Crystal & Space group & Case & Method & Remark & Theoretical lowest direct bandgap [eV] & experiment \\
\hline
rhombohedral AgScSSe & R3m & - & optB88-vdW & - & 1.597 & - \\
tetragonal GaInSb₂ & P-4m2 & - & PBE0 & - & 0.898 & Ga0.5In0.5Sb (alloy, F-43m): band gap = 0.34 eV \\
BaCa2O3 & Immm & on the lattice of BaSr2O3 & r²SCAN+rVV10 & - & 2.939 & - \\
YbOCl & R-3m & - & r²SCAN+D4 & 4f levels left out & 5.504 & - \\
CsKBe2Br6 & Cm & +0.75% biaxial strain in the (100) plane & PBEsol+D3(BJ) & - & 4.620 & - \\
tetragonal CuLi₄KO₂Se & P4/mmm & - & evGW0@r²SCAN & - & 4.184 & - \\
trigonal Be₅MgS₂Te₄ & P3m1 & [0001] axis strained by +3%, remaining dimensions unchanged & PBEsol+D3(BJ) & - & 0.657 & - \\
LaLuS3 & Cmcm & - & DD-RSH-CAM & - & 2.371 & - \\
monoclinic Al₂InSc₂N₅ & C2/m & under biaxial strain of -1% in the (001) plane & HISS & - & 3.896 & - \\
hexagonal AuLuO₂ & P6₃/mmc & - & DFT-HSE06 & - & 3.579 & - \\
monoclinic InCd₂NaSe₃S & Cm & - & r²SCANh & - & 2.069 & - \\
monoclinic Ca₅B₃O₉F & Cm & at a pressure of 8 GPa & DFT (LDA) & - & 4.470 & - \\
rhombohedral ScY₃O₆ & R-3 & [11-20] axis strained uniaxially by +1% & DFT-PBEsol & - & 4.572 & - \\
AlP & P42/mnm & - & DFT (LDA) & - & 1.711 & AlP (zincblende, F-43m): smallest direct gap = 3.62 eV (298 K) \\
monoclinic Cd₂Mg₂STe₃ & Cm & at a pressure of 1 GPa & DFT-r2SCAN & - & 1.796 & - \\
α-B & R-3m & [11-20] axis strained uniaxially by +1.5% & optB88-vdW & - & 2.143 & B (amorphous): smallest direct gap = 1.38 eV (film, from spectral dependence of imaginary permittivity, optical constants) \\